{"compound": "TaVP2", "space_group": "C2, No. 5", "system": "(001) plane strained biaxially by +0.5%", "method": "PET-OMAD-S (machine-learned potential)", "E_strain [meV atom⁻¹]": 0.962, "average in-plane stress (σxx + σyy)/2 (tensile > 0) [GPa]": 2.132}
{"compound": "chalcopyrite CuTlSe2", "system": "(001) plane strained biaxially by +0.75%", "method": "PBE+D3(BJ)", "E_strain [meV atom⁻¹]": 0.553, "average in-plane stress (σxx + σyy)/2 (tensile > 0) [GPa]": 0.346}
{"compound": "NaLiNb2O6", "space_group": "R3, No. 146", "system": "[0001] axis strained uniaxially by -1.5%", "method": "SevenNet-0 (machine-learned potential)", "E_strain [meV atom⁻¹]": 1.232, "uniaxial stress σ (positive in tension) [GPa]": -2.162}
{"compound": "Zn3S2Te", "space_group": "P3m1, No. 156", "system": "(0001) plane strained biaxially by +2%", "method": "Stillinger-Weber (force field)", "E_strain [meV atom⁻¹]": 11.31, "average in-plane stress (σxx + σyy)/2 (tensile > 0) [GPa]": 3.808}
{"compound": "CdHgZnTe3", "space_group": "Imm2, No. 44", "system": "(001) plane strained biaxially by -3%", "method": "Stillinger-Weber (force field)", "E_strain [meV atom⁻¹]": 11.76, "average in-plane stress (σxx + σyy)/2 (tensile > 0) [GPa]": -1.938}
{"compound": "BaTiO3", "space_group": "Amm2, No. 38", "system": "+2% biaxial strain in (100), no Poisson relaxation", "method": "PET-OMAD-S (machine-learned potential)", "E_strain [meV atom⁻¹]": 6.361, "average in-plane stress (σxx + σyy)/2 (tensile > 0) [GPa]": 3.745}
{"compound": "InGaTe2", "space_group": "I222, No. 23", "system": "[100] axis strained uniaxially by +1%", "method": "PET-OMat-S (machine-learned potential)", "E_strain [meV atom⁻¹]": 0.427, "uniaxial stress σ (positive in tension) [GPa]": 0.429}
{"compound": "Ir2PtNiSi4", "space_group": "Pm, No. 6", "system": "-3% biaxial strain in (001), no Poisson relaxation", "method": "PET-OMat-S (machine-learned potential)", "E_strain [meV atom⁻¹]": 38.80, "average in-plane stress (σxx + σyy)/2 (tensile > 0) [GPa]": -15.61}
{"compound": "Fe5Co6Pt2Ni", "space_group": "P4mm, No. 99", "system": "[110] axis strained uniaxially by +1.5%", "method": "EAM (force field)", "E_strain [meV atom⁻¹]": 1.674, "uniaxial stress σ (positive in tension) [GPa]": 3.101}
{"compound": "LaYGeI2", "space_group": "R3m, No. 160", "system": "(0001) plane strained biaxially by +3%", "method": "PBE+D3(BJ)", "E_strain [meV atom⁻¹]": 13.14, "average in-plane stress (σxx + σyy)/2 (tensile > 0) [GPa]": 2.021}
{"compound": "GaAlN2", "space_group": "P3m1, No. 156", "system": "(0001) plane strained biaxially by +2%", "method": "PBEsol+D3(BJ)", "remark": "doubtful: it includes the strain energy of another functional's geometry", "E_strain [meV atom⁻¹]": -3.379}
{"compound": "brookite (TiO2)", "system": "(010) plane strained biaxially by +1.6%", "method": "GFN1-xTB (tight binding)", "E_strain [meV atom⁻¹]": 3.655, "average in-plane stress (σxx + σyy)/2 (tensile > 0) [GPa]": 3.715}
{"compound": "MoS2", "system": "two-dimensional (2D) nanosheet, uniaxially strained by +3% along a shortest lattice vector", "method": "REBO (force field)", "E_strain [meV atom⁻¹]": 11.11, "uniaxial stress as force per unit width (positive for tension) [N/m]": 4.066}
{"compound": "trigonal Se", "space_group": "P3_221, No. 154", "system": "(0001) plane strained biaxially by +1%", "method": "PBE+D3", "E_strain [meV atom⁻¹]": 0.324, "average in-plane stress (σxx + σyy)/2 (tensile > 0) [GPa]": 0.194}
{"compound": "Ba2ZrSnO6", "space_group": "P4/mmm, No. 123", "system": "[100] axis strained uniaxially by +0.5%", "method": "DFT-PBEsol", "E_strain [meV atom⁻¹]": 0.240, "uniaxial stress σ (positive in tension) [GPa]": 1.298}
{"compound": "CdZnO2", "space_group": "P3m1", "system": "-0.75% biaxial strain in the (0001) plane", "method": "DFT-PBEsol", "E_strain [meV atom⁻¹]": 0.776, "average in-plane stress (σxx + σyy)/2 (tensile > 0) [GPa]": -1.052}
{"compound": "Cu2O", "space_group": "Pn-3m", "system": "+3% biaxial strain in the (111) plane", "method": "DFT-r2SCAN", "remark": "doubtful: it includes the strain energy of another functional's geometry", "E_strain [meV atom⁻¹]": 6.980}
{"compound": "AlIn2GaN4", "space_group": "Cm", "system": "+2.25% shear strain between [010] and [100]", "method": "GFN1-xTB (tight binding)", "E_strain [meV atom⁻¹]": 0.741, "τ [GPa]": 0.717}
{"compound": "Cd3Hg2S2Te3", "space_group": "Cm, No. 8", "system": "(001) plane strained biaxially by -1.5%", "method": "PET-OMat-S (machine-learned potential)", "E_strain [meV atom⁻¹]": 1.931, "average in-plane stress (σxx + σyy)/2 (tensile > 0) [GPa]": -0.648}
{"compound": "InGaNAs", "space_group": "P3m1, No. 156", "system": "[1-100] axis strained uniaxially by +1.2%", "method": "revTPSS", "remark": "doubtful: it includes the strain energy of another functional's geometry", "E_strain [meV atom⁻¹]": 0.724}
{"compound": "LaLuY2O6", "space_group": "P3m1", "system": "-2.25% biaxial strain in the (0001) plane, other dimensions held", "method": "MACE-MPA-0 (machine-learned potential)", "E_strain [meV atom⁻¹]": 17.03, "average in-plane stress (σxx + σyy)/2 (tensile > 0) [GPa]": -9.056}
{"compound": "Au3Cu3Sn2", "space_group": "P-6m2", "system": "+2% biaxial strain in the (0001) plane", "method": "DFT-r2SCAN", "remark": "doubtful", "E_strain [meV atom⁻¹]": 2.959}
{"compound": "InGa2P3", "space_group": "Cm", "system": "+2.25% uniaxial strain along [100]", "method": "PET-MAD-S 1.6 (machine-learned potential)", "E_strain [meV atom⁻¹]": 3.732, "uniaxial stress σ (positive in tension) [GPa]": 2.467}
{"compound": "TiHf2NbO8", "space_group": "Pmmm, No. 47", "system": "(100) plane strained biaxially by +2.4%", "method": "SevenNet-0 (machine-learned potential)", "E_strain [meV atom⁻¹]": 12.07, "average in-plane stress (σxx + σyy)/2 (tensile > 0) [GPa]": 6.492}
{"compound": "Ta2W3", "space_group": "Fmmm", "system": "+2.4% biaxial strain in the (010) plane", "method": "EAM (force field)", "E_strain [meV atom⁻¹]": 24.09, "average in-plane stress (σxx + σyy)/2 (tensile > 0) [GPa]": 9.247}
{"compound": "InAlCO", "space_group": "P3m1, No. 156", "system": "(0001) plane strained biaxially by +1.2%", "method": "PET-OMAD-S (machine-learned potential)", "E_strain [meV atom⁻¹]": 2.687, "average in-plane stress (σxx + σyy)/2 (tensile > 0) [GPa]": 2.517}
{"compound": "HgBe3S2Se2", "space_group": "Pmm2, No. 25", "system": "(010) plane strained biaxially by -2%", "method": "DFT-r2SCAN", "E_strain [meV atom⁻¹]": 7.882, "average in-plane stress (σxx + σyy)/2 (tensile > 0) [GPa]": -3.425}
{"compound": "TaNb2C3", "space_group": "P-6m2, No. 187", "system": "(0001) plane strained biaxially by -1.2%", "method": "PET-MAD-S 1.6 (machine-learned potential)", "E_strain [meV atom⁻¹]": 7.448, "average in-plane stress (σxx + σyy)/2 (tensile > 0) [GPa]": -8.016}
{"compound": "In3GaTe4", "space_group": "I422, No. 97", "system": "(001) plane strained biaxially by +3%", "method": "DFT (LDA)", "E_strain [meV atom⁻¹]": 8.324, "average in-plane stress (σxx + σyy)/2 (tensile > 0) [GPa]": 1.492}
{"compound": "Ge5Si7", "space_group": "P3m1", "system": "+1% uniaxial strain along [1-100]", "method": "Tersoff (force field)", "E_strain [meV atom⁻¹]": 0.941, "uniaxial stress σ (positive in tension) [GPa]": 1.435}
{"compound": "Ba3ZrTi2O9", "space_group": "P-3m1, No. 164", "system": "+3% [0001]/[1-100] shear strain", "method": "rigid-ion Morse (force field)", "E_strain [meV atom⁻¹]": 3.052, "τ [GPa]": 2.436}
{"compound": "Sc3InAl2N6", "space_group": "Cm, No. 8", "system": "(001) plane strained biaxially by +0.75%", "method": "SevenNet-l3i5 (machine-learned potential)", "E_strain [meV atom⁻¹]": 1.558, "average in-plane stress (σxx + σyy)/2 (tensile > 0) [GPa]": 3.059}